First-principles data

Crystal	Symmetry	System	Theory	Remark	Result
ZrTaV2Ge2	P4mm	-	HSE06	-	average DOS within approximately ±0.4 eV of the Fermi level 0.313 states/eV per atom
MgSnN2	I-42d	(110) surface, 6.8 Å film	MACE-MPA-0+D3(BJ) (machine-learned potential)	-	surface formation energy 2.01 J/m²
Ir₂Fe(100) slab	C2/m	4.7 Å slab	r2SCAN	not the ground state	magnetic moment 1.22 μB per atom
Zn₃Cd₂S₄Se(100) slab	Imm2	3.9 Å slab	r2SCAN+rVV10	doubtful: it includes the strain energy of another functional's geometry	surface formation energy 0.49 J/m²
Ni₃MnTeSe₃	R3m	-	PBEsol	-	enthalpy of formation -0.31 eV per atom
Ni₃Fe₂Mn₂	I4mm	Pt_Ni (next to 4 Fe, 4 Mn and 4 Ni), 16.7% Pt doping	r2SCAN	doubtful: it relaxed to a cell whose proportions differ from the given one's by over 8%	average DOS within approximately ±0.4 eV of the Fermi level 0.706 states/eV per atom; spin polarization near EF -59.93 %; net spin magnetisation per cell 31.04 μ_B; maximum local spin moment 3.802 μ_B
MgCd5S5Se	P3m1	Sb substituting for Se, 1 in 4	mBJ	doubtful: the moment doesn't fit the electron count, so bands are partly filled on this k-mesh	net spin magnetisation per cell 0.778 μ_B; maximum local spin moment 0.229 μ_B
BeCs₄P₂(112̄0) slab	R3̄m	6.0 Å slab	r2SCAN	-	calculated smallest direct gap 0.786 eV
Mn₃Si	Fm3̄m	Zn_Si, sublattice concentration 1/8	PBEsol	doubtful	average DOS within approximately ±0.4 eV of the Fermi level 0.963 states/eV per atom; spin polarization near EF 69.61 %; net spin magnetisation per cell 6.455 μ_B; maximum local spin moment 2.270 μ_B
LaSc5Rh4	P4/mmm	neutral Sc-on-Rh antisite (site 2 of 2), 40-atom cell	r2SCAN	-	mean outward NN displacement Δr around the defect 0.110 angstrom; maximum host-atom displacement Δr_max 0.117 angstrom
La₃Ba₃AsP₂Se₃	Cm	-	HSE06	-	volume per atom 32.2 Å^3/atom
SrCaAg4Ge2S8	P222	-	PBEsol	-	median energy of optical transitions 4.812 eV; formation energy referenced to the I222 phases of SrAg₂GeS₄ and CaAg₂GeS₄ 1.487 meV/atom
NaLi3PtO4	Cm	-	MACE-MPA-0 (machine-learned potential)	-	volume per atom 12.0 Å^3/atom
CdSr₂PAs	Cmc2₁	-	PBEsol	-	volume per atom 27.2 Å^3/atom
Ta2Nb2CN	P3m1	(11-20) surface, 4.7 Å film	PBEsol	-	surface formation energy 3.21 J/m²
PtIn5	I4/mcm	(110) surface, 7.0 Å film	HISS	-	average DOS within approximately ±0.2 eV of the Fermi level 0.333 states/eV per atom